Nb7Au (space group P4/mmm)
functional: AM05
electronic DOS in a window of about ±0.2 eV centered on the Fermi energy: 0.871 states/eV per atom

ZnGa3Si4 (space group Imm2), on the lattice of ZnGa3Al4
functional: DFT-PBEsol
electronic DOS in a window of about ±0.2 eV centered on the Fermi energy: 0.391 states/eV per atom

tetragonal Al1 Ca1 Ga3 (space group I4mm)
functional: hybrid DFT (HSE06)
electronic DOS in a window of about ±0.2 eV centered on the Fermi energy: 0.161 states/eV per atom

rock-salt ZrC (space group Fm-3m), ε_biax = +3% in the (110) plane, all other strains zero
functional: WC
electronic DOS in a window of about ±0.2 eV centered on the Fermi energy: 0.161 states/eV per atom
avg. Fermi velocity v_F: 5.416 10⁵ m/s

tetragonal Hf1 Sc2 Zn1 (space group P4/mmm), in the MgSc2Hf lattice
functional: WC
electronic DOS in a window of about ±0.2 eV centered on the Fermi energy: 1.201 states/eV per atom
avg. Fermi velocity v_F: 2.141 10⁵ m/s

tetragonal Ir2 Ta1 Ti5 (space group P-4m2)
functional: DFT (LDA)
electronic DOS in a window of about ±0.2 eV centered on the Fermi energy: 1.229 states/eV per atom

Cu2Al7 (space group P-31m), on the lattice of Ag2Al7
functional: HISS
remark: doubtful
electronic DOS in a window of about ±0.2 eV centered on the Fermi energy: 0.276 states/eV per atom

Hf2AlN MAX phase (space group P63/mmc)
functional: DFT (LDA)
electronic DOS in a window of about ±0.2 eV centered on the Fermi energy: 0.341 states/eV per atom

tetragonal Cu1 O4 Sr2 (space group I4/mmm)
functional: HISS
electronic DOS in a window of about ±0.2 eV centered on the Fermi energy: 0.070 states/eV per atom

trigonal Ir2 Mg1 Sn2 (space group P-3m1)
functional: hybrid DFT (HSE06)
electronic DOS in a window of about ±0.2 eV centered on the Fermi energy: 0.317 states/eV per atom

orthorhombic Ag1 Hf1 (space group Pmma)
functional: DFT (LDA)
electronic DOS in a window of about ±0.2 eV centered on the Fermi energy: 0.982 states/eV per atom
avg. Fermi velocity v_F: 3.437 10⁵ m/s

monoclinic Ag2 La2 N3 O1 (space group Pm)
functional: BEEF-vdW
electronic DOS in a window of about ±0.2 eV centered on the Fermi energy: 0.573 states/eV per atom